At the DFT (r2SCAN) level, hexagonal TiWAlC (P-6m2) (+1% uniaxial strain parallel to [1-100]) shows a density of states within about 0.2 eV of the Fermi level of 0.543 states/eV per atom, an energy relative to the unstrained cell of 1.145 meV/atom and a uniaxial stress, positive in tension of 2.822 GPa.